First-principles data

At the PET-OMat-S (machine-learned potential) level, Hf₂Zr₂C₃N (R3̄m) shows a K_0 of 230 GPa.